Calculated properties

Q: What does DD-r2SCAN give for Hf_{Mg} in rock-salt MgO (ground-state configuration in each charge state) (remark: not checked against measurements)?
A: The relaxation volume (charge +1, Fermi level at the valence band top) is 8.7 Å³ and the relaxation volume (charge +1, Fermi level at the conduction band bottom) is 19.1 Å³.